| Compound | Space group | Functional | Result |
|---|---|---|---|
| Fe3CrSb2(PO4)6 | R3 | HSE06 | computed E_gap 3.52 eV |
| KAg2Cl3 | Cmcm | r2SCAN+rVV10 | me* (DOS) 0.40 m₀; 300 K effective density of conduction-band states NC 6.4e+18 per cm³; energy difference between the first and second conduction bands 1.60 eV; mh* 1.1 m₀; hole density-of-states effective mass 4.2 m₀; effective density of states in the valence band at 300 K 2.2e+20 per cm³ |
| MgNiIrIn | F-43m | r²SCAN | magnetization M 0.00 μ_B/atom |
| SrPd2AsP | I4/mmm | HSE06 | computed E_gap 0.00 eV |